Computed values

B2GP-PLYP-D3(BJ)//ωB97X-D3(BJ) predicts that the gas-phase bond fission of TaCl₃Br₂ yielding TaCl₃Br + Br (remark: not checked against measurements) has a BDE(0 K) of 3.10 eV.